Calculated properties

[r²SCAN molecular dynamics] reconstructed a-SiO2 surface with OH, further modified with 4.1 HF per nm², recoil ejection of H2O from the surface, kick along the outward normal to the group H2O as a whole, which has no covalent bonds to the surface and whose H is outermost, 1.45 nm² cell at 0 K, one trajectory after a recoil of 1.048 eV (remark: may be off, as the trajectory didn't conserve energy well; a learned potential made the glass): normal kinetic energy of H2O at 143.8 fs = 0.30 eV